Calculated properties

With HSE06 on r²SCAN geometries, we obtain for an In atom (bonded to 5 O at 2.09 to 2.19 Å) in InGaZnO4 quenched into the amorphous state at 270 K ps⁻¹ (non-defective cell, melt-quench realization 7) (remark: such values missed their lab check, which had only other elements; a learned potential made the glass) a ¹¹⁵In NMR quadrupolar coupling parameter C_Q of 231 MHz.